| Crystal | Space group | Case | Functional | Remark | E_m at -2% biaxial (001) in-plane strain [eV] | E_m under [100] uniaxial stress at -1% strain [eV] |
|---|---|---|---|---|---|---|
| disilicon dinitride oxide | Cmc2₁ | Sᵢ migration, path: the lowest for long-range travel along one line, charge -2 | r2SCAN | it may have changed its form; not checked against measurements | 0.956 | 0.930 |